Within DFT (LDA), a neutral P interstitial in PdPS (P213) (24-atom cell) is found to have a density of states within about 0.4 eV of the Fermi level of 0.428 states/eV per atom. Within DFT-PBEsol, orthorhombic Cu4Al7NiO16 (C2221) (middle impurity pair) is found to have a density of states within about 0.4 eV of the Fermi level of 0.482 states/eV per atom, a spin polarisation near the Fermi level of -61.41 %, a net spin moment of the cell of 5.997 μB and a largest spin moment on one atom of 0.547 μB.